{"formula": "the aqueous cleavage of the Si-Ge bond of SiH(OH)2-GeH3 (a cluster model of SiGe) by water (helped by NH3)", "case": "3 further explicit waters, etchant at 1 mol/L, associative path", "xc": "ωB97M-V/SMD//B3LYP-D4", "remark": "this method missed its lab check; ωB97M-V's barriers for Ge and SiGe are far above those from measured etch rates", "gas-phase electronic contribution to the activation free energy at 25 °C [kJ/mol]": -38.6, "implicit solvation term in ΔG‡ (25 °C) [kJ/mol]": 28.9, "ZPE part of the Gibbs barrier (25 °C) [kJ/mol]": 4.8, "thermal contribution to the activation enthalpy (excluding zero-point energy) at 25 °C [kJ/mol]": -3.5, "entropic barrier −TΔS‡ at 25 °C [kJ/mol]": 61.3}
{"formula": "BeO", "sg": "P6_3mc", "case": "WZ, [2-1-10] tension, other σij = 0", "xc": "DFT (r2SCAN)", "true stress in tension at 1% strain [GPa]": 4.01, "true stress in tension at 2.5% strain [GPa]": 9.53, "true stress in tension at 5% strain [GPa]": 17.6, "true stress in tension at 7.5% strain [GPa]": 24.5, "true stress in tension at 10% strain [GPa]": 30.3, "true stress in tension at 12.5% strain [GPa]": 35.0}
{"formula": "m-ZrO2", "case": "Cr atom occupying a Zr lattice site (Cr_Zr), charge -2, spin 2, about C1 symmetry, nucleus: Zr with 7 O at 2.05 to 2.32 Å, 3.52 Å from the atom with the most spin", "xc": "PBEsol on HSE06 geometries", "remark": "hardly checked against measurements for such a metal; the isotropic part lacks core polarization", "⁹¹Zr anisotropic hyperfine coupling constant b (A∥ = a + 2b) [MHz]": -0.20}
{"formula": "dissociation of adsorbed NiCl2 into adsorbed NiCl and Cl on Ni/Si-terminated NiSi(111) with 5.2 preadsorbed I atoms per nm²", "case": "cell cross-section 1.16 nm^2", "xc": "r2SCAN+rVV10//rev-vdW-DF2", "remark": "this method puts whole depositions too far uphill; the layer rearranges into a higher form than its reference, and a lower one may exist; it may split as it lands", "ΔE_rxn (species adsorbed separately) [eV]": -0.63}
{"formula": "β-Si3N4(0001) with 6.0 OH and 6.0 NH per nm²", "case": "recoil ejection of H from the surface, kick along the outward normal to the H atom, which has 1 H-N bond to the surface and lies 0.69 Å below the highest atom, 1.50 nm² cell at 0 K, one trajectory after a recoil of 5.403 eV", "xc": "r2SCAN molecular dynamics", "potential energy gained by the system at time 1.77 fs [eV]": 1.64, "potential energy gained by the system at time 4.14 fs [eV]": 3.74, "potential energy gained by the system at time 8.88 fs [eV]": 4.80, "potential energy gained by the system at time 15.84 fs [eV]": 4.89, "potential energy gained by the system at time 24.07 fs [eV]": 4.87, "potential energy gained by the system at time 31.26 fs [eV]": 4.91}
{"formula": "Al3Sc", "sg": "Pm-3m", "case": "random distribution of Nb on the Sc sublattice, defect-to-lattice-site ratio 5.8:100, corresponding to 23% of the scandium positions", "xc": "DFT (PBEsol)", "typical nearest-neighbor distance d(Nb–Nb) [angstrom]": 4.07, "typical shortest Nb–Sc distance for each Nb atom [angstrom]": 4.02, "typical shortest Nb–Al distance for each Nb atom [angstrom]": 2.83, "typical nearest-neighbor distance d(Sc–Sc) [angstrom]": 4.03, "typical shortest Sc–Al distance for each Sc atom [angstrom]": 2.85, "typical nearest-neighbor distance d(Al–Al) [angstrom]": 2.84}
{"formula": "the reaction MoI2* → MoI* + I* on Mo/Si-terminated tetragonal MoSi2(110)", "xc": "RPBE//rev-vdW-DF2", "remark": "this method puts whole depositions too far uphill", "ΔE_rxn (species adsorbed separately) [eV]": 0.61}
{"formula": "a-HfO2 with 6.7 OH nm⁻²", "case": "recoil ejection of Hf(OH) from the surface, outward normal recoil of the entire Hf(OH) group, E = 14.71 eV (6 Hf-O bonds to the substrate, Hf depth 2.22 Å from the topmost atom), 1.19 nm² lateral cell, 0 K, 1 trajectory, ejected fragment = kicked atoms + ligands carried along − any that split off", "xc": "r2SCAN molecular dynamics", "remark": "may be off, as the trajectory didn't conserve energy well; a learned potential made the glass", "normal kinetic energy of the departing fragment at 14.8 fs [eV]": 12.68, "normal kinetic energy of the departing fragment at 28.3 fs [eV]": 10.23, "normal kinetic energy of the departing fragment at 46.3 fs [eV]": 7.66, "normal kinetic energy of the departing fragment at 64.3 fs [eV]": 6.72, "normal kinetic energy of the departing fragment at 85.3 fs [eV]": 5.13, "normal kinetic energy of the departing fragment at 112.3 fs [eV]": 2.32}
{"formula": "amorphous SiO2 with 4.1 F per nm²", "case": "ligand transfer F* + SnCl4 → Cl* + SnFCl3, which hands Cl to a top Si atom (originally bonded to 3 O and 1 F), 1.45 nm² cell", "xc": "RPBE//r2SCAN+rVV10", "remark": "r2SCAN+rVV10 missed its lab check on barriers; one patch of a glass that a learned potential made; the surface is metastable, as it has a lower form", "activation energy from the adsorbed state [eV]": 1.65, "ΔETS (relative to the separated reactants) [eV]": 2.06, "backward barrier from the adsorbed product state [eV]": 0.05, "overall activation barrier including product desorption (maximum energy increase from any state to a subsequent one) [eV]": 2.06}
{"formula": "reaction NH3* + O* → NH2* + OH* on the Ir(100) surface", "xc": "harmonic transition-state theory on optB88-vdW//rev-vdW-DF2", "remark": "the same calculation in rev-vdW-DF2 missed its lab check on barriers; a lower minimum lies just before the saddle", "log₁₀(k1/s⁻¹), forward step, per site with θ = 1 for each adsorbed reactant, T = 200 °C": 6.9, "log₁₀(k1/s⁻¹), forward step, per site with θ = 1 for each adsorbed reactant, T = 300 °C": 7.8, "log₁₀(k1/s⁻¹), forward step, per site with θ = 1 for each adsorbed reactant, T = 400 °C": 8.4}
{"formula": "the aqueous cleavage of the Si-C bond of Si(OH)2F-CH2SiH3 (a cluster model of SiC or SiCO) by water (helped by ethylenediamine)", "case": "3 further explicit waters, etchant at 1 mol/L, associative path", "xc": "r2SCAN-D4/SMD//B3LYP-D4", "remark": "this method missed its lab check", "ΔG(separated reactants → reactant complex) at 25 °C [kJ/mol]": -9.7, "relative Gibbs free energy of TS1 (Si-O bond forming and 2 H transfers, 25 °C, separated reactants set to zero) [kJ/mol]": 30.7, "ΔGIM relative to the sum of the isolated reactants (adduct intermediate, T = 25 °C) [kJ/mol]": 25.3, "G(TS2) − ΣG(isolated reactants) for Si–C breaking with 2 H transfers at 25 °C [kJ/mol]": 106.2, "G_rel of the product complex (25 °C, reference: infinitely separated reactants) [kJ/mol]": -92.7}
{"formula": "rock-salt MgO", "case": "H at an interstitial site (H_i), M_tot = 1 μ_B at q = 0, M_tot = 0 μ_B at q = -1", "xc": "HISS", "remark": "one charge is never the lowest (negative U); such barriers missed their lab check, and real ones can be far lower", "classical electron trapping barrier from configuration-coordinate potential energy curves, defect charge 0 before capture [eV]": 0.06, "non-radiative electron-capture barrier by Marcus theory, starting from charge state 0 [eV]": 0.09, "classical hole capture barrier at charge -1 from the configuration coordinate diagram [eV]": 1.34, "Marcus hole-capture barrier, q = -1 [eV]": 0.75}